First-principles data

compound	space group	case	theory	remark	magnetic moment [μB per atom]
Sr2MnZnO2Te2	Cm	-	HLE17	-	0.00
SrNi	P6_3/mmc	on the lattice of BaNi	PBEsol	-	0.01
SrMoF6	C2/m	-	HSE06	-	0.25
BaCrNiAs2	I-4m2	+3.6% biaxial strain in the (100) plane	r2SCAN+rVV10	doubtful	0.40